At the r²SCAN+DMFT at 600 K with a fixed double counting, paramagnetic level, FePd6Au (P4/mmm) (double counting: fixed, bands: r2scan, kelvin: 600) shows a paramagnetic DMFT band gap of 0.0 eV, a max. long-lived local moment m_z (DMFT, PM phase) of 3.12 Bohr magnetons and a largest DMFT instantaneous on-site magnetic moment (z component) of 3.23 Bohr magnetons.
According to r²SCAN+rVV10, LaTiSbS₆ (Pnma) has a calculated smallest valence-to-conduction band separation at the same k-point of 0.94 eV.
According to r²SCAN, TiSn₂O₄ (C2/m) has a calculated density of 5.11 g cm⁻³, an E_compound − E_competing phases of 100 meV/atom and a cohesive energy of 5.35 eV atom⁻¹.
According to r²SCANh, Pb₃(AsO₄)₂ (C2/c) has a reaction energy for loss of solid PbO of 0.68 eV per formula unit of PbO.